DFT results

Crystal	Symmetry	Case	Theory	Product of resistivity and electron mean free path in the ab plane [10⁻¹⁶ Ω m²]	out-of-plane (c-axis) ρλ product [10⁻¹⁶ Ω m²]
gamma-CMo	#187	-	MS2	16.51	20.24
AlRuTaTi	#99	keeping the TiTaRuCo lattice	PBE	13.91	25.47